First-principles data

CaPdSi3 (space group I4mm)
functional: r²SCAN
incompressibility: 99 GPa

BiCrSbO6 (space group P4_2nm)
functional: r2SCAN+U
spacing between the uppermost valence band and the next one of like spin: 0.00 eV

Sr2HgUS5 (space group Cmc2_1)
functional: r2SCAN+rVV10
magnetisation μ0M: 0.11 T

Y4MgNi (space group F-43m)
functional: r²SCAN
net magnetization: 0.1 μB/atom